First-principles data

Task: estimate the PET-OMAD-S (machine-learned potential) result for ZnMgLi2Na2Te4 [No. 8] (+1.2% uniaxial strain parallel to [010]).
Answer: atomic volume 26.6 A^3/atom